First-principles data

formula, system, functional, remark, result
hydroxylated anatase TiO2(001) at a terminal OH coverage of 4.7 nm⁻², "Ti atom (in Br3Ti; bonded to 3 Br, and to 2 O of the surface) of the adsorbed product of the step O-H* + TiBr4 → O-TiBr3* + HBr, surface concentration Γ = 0.78 nm⁻²", PBEsol ΔSCF on r2SCAN+rVV10 geometries, "its lab check passed, but had no case like this; the real surface's full reconstruction is left out; its calibration, in a metal, may not carry over; the product may have lower forms; less sure for a transition metal in a compound", "E_B(Ti 2p3/2) (adsorbate-free surface E_vac = 0, calibrated to one experimental line) 462.60 eV"
bare TiN(100), "surface Ti atom (bonded to 5 N, and to N of the adsorbate; 0.1 Å below the adsorbate-free surface's top heavy atom) beside the adsorbed product of the step SiH2(NHtBu)2 → SiH2(NHtBu)* + NHtBu*, coverage 0.86 per nm²", r2SCAN ΔSCF on r2SCAN+rVV10 geometries, "its lab check passed, but had no case like this; the program warned about the relaxation's electronic state; its calibration, in a metal, may not carry over; the product may have lower forms", "binding energy of the Ti 2p3/2 photoemission line (zero at the Fermi level, calibrated using one measured line) 454.73 eV"
clean (001) face of TiSi2 in the C54 structure, "surface Ti atom (bonded to 8 Si, and to O of the adsorbate; 0.1 Å above the adsorbate-free surface's top heavy atom; one of 2 alike) beside intact adsorbed Si(OEt)4, surface concentration Γ = 0.64 nm⁻²", RPBE ΔSCF on r2SCAN+rVV10 geometries, "its lab check passed, but had no case like this; the thin slab distorts; the surface is metastable, as it has a lower form; its calibration, in a metal, may not carry over", "binding energy of the Ti 2p3/2 photoemission line (zero at the Fermi level, calibrated using one measured line) 454.17 eV"